DFT results

r2SCAN meta-GGA gives Ba4Al3Si5 (P-6m2) a formation energy of -0.46 eV per atom.
r2SCAN meta-GGA predicts that ScZrSi2 (Amm2) has a mean atomic volume of 17.8 Å3/atom.